Calculated properties

BaSi (barium silicide) [Cmcm], (001) face, terminated by a half-occupied layer of BaSi, with BaSi beneath
functional: r2SCAN meta-GGA
scalar surface stress ½ Tr f (positive if tensile): 0.6 N/m

MgInGaF6 (magnesium indium gallium fluoride) [P312], (2-1-14) face, MgInGaF6-terminated, with MgInGaF6 beneath
functional: r2SCAN meta-GGA
scalar surface stress ½ Tr f (positive if tensile): 0.1 N/m

La2Mo3O12 (lanthanum molybdenum oxide) [C2/c], (010) face, terminated by 4 O, with 2 O beneath
functional: r2SCAN meta-GGA
scalar surface stress ½ Tr f (positive if tensile): 0.9 N/m

CuHg2GaTe4 (copper mercury gallium telluride) [I-42m], (001) face, terminated by a half-occupied layer of Hg, with 2 Te beneath
functional: r2SCAN+rVV10
scalar surface stress ½ Tr f (positive if tensile): 0.3 N/m

Mo8O23 (molybdenum oxide) [P2/c], (010) face, terminated by a half-occupied layer of O, with 4 Mo beneath
functional: r2SCAN+U
scalar surface stress ½ Tr f (positive if tensile): 1.3 N/m

TaNbO4 [C2/m], (100) surface, ending in O over Nb
functional: r2SCAN meta-GGA
scalar surface stress ½ Tr f (positive if tensile): -0.3 N/m

ordered ZnTe0.8Se0.2(11-20) slab [P3m1], Zn5Te4Se-terminated, with Zn5Te4Se beneath
functional: r2SCAN+rVV10
scalar surface stress ½ Tr f (positive if tensile): 0.3 N/m

TbWC2 [Pnma], (101) surface, ending in Tb over C and Tb
functional: r2SCAN meta-GGA
scalar surface stress ½ Tr f (positive if tensile): -3.2 N/m

Magnéli phase V6O11(103) slab, terminated by 2 O, with 2 O and 2 O beneath
functional: r2SCAN meta-GGA
scalar surface stress ½ Tr f (positive if tensile): 1.7 N/m

Mg13Ir3 [R-3c], (01-12) surface, ending in half a plane of Mg over 2 Mg
functional: r2SCAN meta-GGA
scalar surface stress ½ Tr f (positive if tensile): 1.2 N/m

Mo4CrSi3 (molybdenum chromium silicide) [I4/mcm], (100) face, Mo-terminated, with Si beneath
functional: r2SCAN meta-GGA
scalar surface stress ½ Tr f (positive if tensile): 2.7 N/m

SnI2 [C2/m], (201) surface, ending in I over I and Sn
functional: r2SCAN+rVV10
scalar surface stress ½ Tr f (positive if tensile): 0.2 N/m